r2SCAN+rVV10 gives monoclinic MnMoSe3Te in Pm, #6 (remark: doubtful) a maximum local spin moment of 2.844 Bohr magnetons.

r2SCAN gives rhombohedral CdLa2MnO6 in R3, #146 (R3 atomic arrangement with 71% mixed pairs) a maximum local spin moment of 2.668 Bohr magnetons and a total-energy difference E − E(ordered R-3) of 149.4 meV atom⁻¹.